r2SCAN run on Nb4Pb2SrBa2O15 (P3m1) finished: volume = 14 Å³ per atom
MS-PBEl run on TaV2 (P63/mmc), neutral Ta vacancy, 36-atom cell, Ta-rich (remark: doubtful: it includes the strain energy of another functional's geometry) finished: formation energy = 6.3 eV
r2SCAN run on Y2La2O (P4/mmm), substitutional lutetium impurity at the yttrium site (14-fold site), 1 of 12 replaced finished: substitution energy = 0.0 eV
PBEsol run on ZrIrCo4 (F-43m), Zn substituting for Co, 1 in 16 finished: lattice constant a = 6.704 Å, mean distance from the doped site to its 6 nearest neighbours = 2.403 Å, change in volume per atom = 0.560 %
HSE06 run on Ni3RhSr2Sb4 (P-4m2), neutral vacant nickel site (4-fold site), supercell of 30 atoms finished: density of states within about 0.4 eV of the Fermi level = 0.446 states/eV per atom
PET-OMat-S (machine-learned potential) run on Au8Co (I4/mmm) (remark: not the ground state) finished: bulk modulus = 133 GPa
mBEEF run on Hg2Zn3SeTe4 (Cm), Sb substituting for Te (site 3 of 4), 1 in 12 finished: calculated gap between filled and empty levels = 0.000 eV
PBEsol run on GaCu2Ni3 (Cmmm), neutral antisite gallium on the copper sublattice, supercell of 36 atoms finished: density of states within about 0.4 eV of the Fermi level = 0.611 states/eV per atom
r2SCAN run on Al6N4PSb (Cm) finished: density of states within about 0.4 eV of the Fermi level = 0.090 states/eV per atom
r2SCAN run on YCuBC (P4/nmm), Mn substituting for Cu, 1 in 8 finished: substitution energy = 0.4 eV
HSE06 run on Ti2CSb (P6_3/mmc), (10-10) surface, 11.1-Å-thick slab (remark: doubtful: it includes the strain energy of another functional's geometry) finished: surface energy = 2.2 J/m²
r²SCAN+D3(BJ) run on Sc4GaC2Bi (P-6m2), (11-20) surface, 5.0-Å-thick slab finished: surface energy = 1.7 J/m²
LDA run on α-cristobalite SiO2 (P41212), (001) surface, 5.3 Å film finished: electron affinity = 4.6 eV; vs observed: SiO2 (amorphous): electron affinity 0.9 eV (298 K)
SevenNet-0 (machine-learned potential) run on TiK2F5 (Immm) finished: formation energy = -3.1 eV per atom
r²SCAN+rVV10 run on GaAuCr4C2 (P-6m2), substitutional selenium impurity at the carbon site, 1 of 8 replaced (remark: doubtful: the cells may be in different spin or electronic states, so their differences needn't come from the stated change) finished: density of states within about 0.4 eV of the Fermi level = 0.772 states/eV per atom
r²SCAN+D3(BJ) run on Hf2Ti3C4 (C2/m), O substituting for C (next to 1 Hf and 5 Ti), 1 in 12 finished: density of states within about 0.4 eV of the Fermi level = 0.301 states/eV per atom